Computed values

- rhombohedral Al5N2P3 (space group R3m), -1.6% strain applied along the [11-20] axis: HSE06 calculated minimum direct band gap 0.428 eV, strain energy per atom 1.983 meV atom⁻¹, uniaxial stress σ (positive in tension) -2.522 GPa
- In2AlGaB2N6 (space group P1), at 1.5 GPa: PBEsol calculated minimum direct band gap 1.982 eV
- cubic Cs2LiIrO6 (space group Fm-3m): PBEsol0 calculated minimum direct band gap 2.154 eV
- orthorhombic InAlPSb (space group Pmm2), at 1.5 gigapascals: HSE03 calculated minimum direct band gap 0.771 eV
- monoclinic KZrO3 (space group C2/m): HSEsol+SOC calculated minimum direct band gap 5.184 eV
- rhombohedral AlGaN2 (space group R3m): HSE06 calculated minimum direct band gap 3.882 eV
- tetragonal In2GaP3 (space group I-4m2), at 8 gigapascals: r2SCANh calculated minimum direct band gap 2.208 eV
- TeSO6 (space group R-3), on the lattice of TeSeO6: LDA calculated minimum direct band gap 1.008 eV